Calculated properties

According to r2SCAN, the (0 1 0) surface of trimanganese silicide (Mn₃Si) (Pmmn) (terminated by a half layer of Mn, with MnSi beneath) has a magnetic moment within the atomic spheres of the uppermost Mn atoms of 3.93 Bohr magnetons. At the r²SCAN+U level, the (001) surface of BaFe2(P2O7)2 (P-1) (ending in O over PO) shows a magnetic moment within the atomic spheres of the uppermost Fe atoms of 3.98 Bohr magnetons.